First-principles data

IrZn3 (Pmmn, no. 59)
functional: r²SCAN
interband ε2 (3 eV): 12
interband ε2 (5 eV): 9.1

Si4TiZr (Amm2, no. 38)
functional: r²SCAN
shear modulus: 107 GPa
Young's modulus: 253 GPa
Poisson ratio: 0.18
density: 4.49 g/cm³
hydrostatic bulk modulus: 130 GPa
universal anisotropy index: 0.30

Ge2La6Rh (P-62m, no. 189)
functional: r²SCAN
plasma frequency: 2.22 eV
rms Fermi velocity: 2.17 ×10⁵ m/s
resistivity times mean free path: 23.9 ×10⁻¹⁶ Ω m²
lowest plasma frequency: 2.20 eV
highest plasma frequency: 2.27 eV
resistivity times mean free path along best axis: 23.3 ×10⁻¹⁶ Ω m²

Sc3Ir4In (R-3m)
functional: r²SCAN
colour CIELAB (L*): 76
colour CIELAB (a*): 4
colour CIELAB (b*): 14
colour CIELAB (C*): 14

BaAg4Te3 (P4/mmm)
functional: r²SCAN+rVV10
electron density of states mass: 0.38 m_e
effective density of conduction states at 300 K: 5.9e+18 per cm³
distance to the next conduction band: 1.32 eV
hole mass: 0.81 m_e
hole density of states mass: 3.6 m_e
effective density of valence states at 300 K: 1.7e+20 per cm³

I4RaSr (R-3m, no. 166)
functional: r²SCAN+rVV10 shifted to the HSE06 gap
refractive index at long wavelengths: 1.93
electronic permittivity: 3.73
refractive index at 589 nm: 1.99
birefringence at long wavelengths: 0.001
birefringence at 589 nm: 0.002
Abbe number: 24

Hf6IrSn2 (P-62m)
functional: r²SCAN
volume: 21.2 Å³ per atom

Br6LiMnTl (P312, no. 149)
functional: r²SCAN+U+rVV10 shifted to the HSE06 gap
refractive index at 589 nm (across c): 2.53
refractive index at 589 nm (along c): 2.23

C13H16O4S (P21, no. 4)
functional: r²SCAN+rVV10
distance to the next valence band: 0.00 eV

KNpF4 (Cmmm)
functional: r²SCAN+U
electrons per atom (filled shells, K 3p): 6.0
band centre from the valence band top (filled shells, K 3p): -13.46 eV
electrons per atom (filled shells, Np 6d): 0.9
band centre from the valence band top (filled shells, Np 6d): -6.34 eV
electrons per atom (filled shells, Np 5f): 4.2
band centre from the valence band top (filled shells, Np 5f): -0.16 eV

lithium hydroxide chloride (Pnma, no. 62)
functional: r²SCAN shifted to the HSE06 gap
onset of direct absorption at 1 per μm: 6.94 eV
calculated onset above band gap: 0.05 eV
onset of direct absorption at 10 per μm: 7.79 eV
direct absorption at 589 nm: 0.00 per μm
efficiency of an ideal solar cell 0.5 μm thick by direct absorption: 0.0 %

Ta6FeIn (Pm-3)
functional: r²SCAN
elastic constant (C11): 358 GPa
elastic constant (C12): 98.5 GPa
elastic constant (C44): 65.7 GPa